Computed values

* YMg2Sn2 [Cmcm]: r²SCAN mean Bader atomic volume of yttrium 17.6 Å^3, mean Bader atomic volume of magnesium 13.8 Å^3, mean Bader atomic volume of tin 38.4 Å^3
* monoclinic Al<sub>8</sub>V<sub>5</sub> [Cm, monoclinic]: r²SCAN mean Bader atomic volume of vanadium 13.5 Å^3, mean Bader atomic volume of aluminum 15.8 Å^3
* Y2FeIr4B4 [Fmmm]: r²SCAN mean Bader atomic volume of yttrium 13.8 Å^3, mean Bader atomic volume of iron 11.9 Å^3, mean Bader atomic volume of iridium 18.0 Å^3, mean Bader atomic volume of boron 8.3 Å^3
* cubic Ir<sub>2</sub>Sc<sub>2</sub>O<sub>7</sub> [Fd-3m, cubic]: r²SCAN mean Bader atomic volume of scandium 8.7 Å^3, mean Bader atomic volume of iridium 12.4 Å^3, mean Bader atomic volume of oxygen 11.1 Å^3
* monoclinic SnMgRbTe<sub>3</sub> [P2<sub>1</sub>/m, monoclinic]: r2SCAN+rVV10 mean Bader atomic volume of rubidium 29.9 Å^3, mean Bader atomic volume of magnesium 7.2 Å^3, mean Bader atomic volume of tin 23.8 Å^3, mean Bader atomic volume of tellurium 50.2 Å^3
* monoclinic SbP<sub>3</sub>Se<sub>9</sub> [Cc, monoclinic]: r2SCAN+rVV10 mean Bader atomic volume of antimony 28.6 Å^3, mean Bader atomic volume of phosphorus 16.6 Å^3, mean Bader atomic volume of selenium 33.6 Å^3
* orthorhombic MoTaB<sub>3</sub> [Cmcm, orthorhombic]: r²SCAN mean Bader atomic volume of tantalum 11.0 Å^3, mean Bader atomic volume of molybdenum 12.8 Å^3, mean Bader atomic volume of boron 8.1 Å^3
* Zr2Fe3Ir [R-3m]: r²SCAN mean Bader atomic volume of zirconium 14.2 Å^3, mean Bader atomic volume of iron 14.0 Å^3, mean Bader atomic volume of iridium 22.7 Å^3
* monoclinic Ga<sub>2</sub>Pd<sub>8</sub>As [C2/m, monoclinic]: r²SCAN mean Bader atomic volume of palladium 16.4 Å^3, mean Bader atomic volume of gallium 11.2 Å^3, mean Bader atomic volume of arsenic 13.9 Å^3
* orthorhombic In<sub>3</sub>MgLa<sub>2</sub> [Fmmm, orthorhombic]: r²SCAN mean Bader atomic volume of lanthanum 26.5 Å^3, mean Bader atomic volume of magnesium 10.6 Å^3, mean Bader atomic volume of indium 35.5 Å^3
* Sc2Pt5Zn [Pbam]: r²SCAN mean Bader atomic volume of scandium 9.2 Å^3, mean Bader atomic volume of platinum 19.1 Å^3, mean Bader atomic volume of zinc 11.4 Å^3
* tetragonal PtCoNb<sub>2</sub> [P4/mmm, tetragonal]: r²SCAN mean Bader atomic volume of niobium 13.8 Å^3, mean Bader atomic volume of cobalt 13.3 Å^3, mean Bader atomic volume of platinum 20.7 Å^3
* cubic Cu<sub>5</sub>Sr [F-43m, cubic]: r²SCAN mean Bader atomic volume of strontium 15.8 Å^3, mean Bader atomic volume of copper 15.2 Å^3
* BaInGe2S6 [C2/c]: r2SCAN+rVV10 mean Bader atomic volume of barium 26.1 Å^3, mean Bader atomic volume of indium 16.6 Å^3, mean Bader atomic volume of germanium 14.4 Å^3, mean Bader atomic volume of sulfur 28.8 Å^3
* monoclinic VSrCsS<sub>4</sub> [P2<sub>1</sub>/m, monoclinic]: r2SCAN+rVV10 mean Bader atomic volume of cesium 37.9 Å^3, mean Bader atomic volume of strontium 18.9 Å^3, mean Bader atomic volume of vanadium 9.4 Å^3, mean Bader atomic volume of sulfur 33.2 Å^3
* rhombohedral Co<sub>12</sub>HfB<sub>6</sub> [R-3m, rhombohedral]: r²SCAN mean Bader atomic volume of hafnium 14.2 Å^3, mean Bader atomic volume of cobalt 10.1 Å^3, mean Bader atomic volume of boron 7.5 Å^3